Simulation summary

* laurionite-type Pb(OH)Br: HSE06 theoretical minimum vertical gap between the valence and conduction bands 4.16 eV, theoretical Eg (with SOC) 3.77 eV, theoretical direct band gap with SOC 3.79 eV